First-principles data

With r2SCAN+rVV10, we obtain for N₂ on the clean rutile SnO₂(110) surface (molecular adsorption, coverage 0.78 nm⁻²) a shortest bond from adsorbate N to surface Sn of 2.56 Å and a largest change in N–N bond distance upon adsorption of -0.001 Å.